First-principles data

r2SCAN meta-GGA predicts that the neutral Ti vacancy in orthorhombic SnTi₃O₈ in Immm (lattice site 2a (0 0 0), μ_Ti at the Ti-rich limit) has an unrelaxed formation energy E_f of 17.17 eV and a change in total magnetization of 2 μ_B.
HSE06 + SOC gives α-titanium nitride iodide in Pmmn an intrinsic Seebeck coefficient at room temperature of 24 μV/K and an intrinsic Seebeck coefficient at 600 K of 11 μV/K.
r2SCAN with HSE06 band edges predicts that a Nb-on-Ti substitution in normal spinel magnesium orthotitanate (in the growth environment that most promotes this defect) has a formation energy (E_F = E_g/2) of -0.69 eV.
r2SCAN meta-GGA gives Sr5Al in C2/m a main component V_zz of the EFG tensor at Al of 0.92 ×10²¹ V/m², an aluminum electric field gradient (EFG) asymmetry parameter of 0.45, a magnitude of the Al quadrupole coupling constant of 3.25 MHz and a highest zero-field quadrupole resonance frequency of the Al nuclei of 0.939 MHz.
HSE06 hybrid DFT predicts that rhombohedral Ce₃NaK₄S₈ in R3̄m has a calculated band gap E_g of 1.16 eV.
r2SCAN+rVV10 predicts that orthorhombic Ba₅P₂O in Pnma has a calculated band gap E_g of 0.16 eV.
r2SCAN meta-GGA predicts that a neutral Ir vacancy in HfZrMnIr in F-43m (Ir-rich) (remark: ends as Mn on Ir's site beside a vacancy of Mn) has a formation enthalpy of 2.35 eV.
G0W0 from r2SCAN predicts that pyrite-type OsS2 in Pa-3 (on the r2SCAN structure) has a calculated band gap E_g of 0.29 eV. Experimentally, OsS2 (Pa-3) has an optical gap of 2.0 eV (pyrite, polycrystal).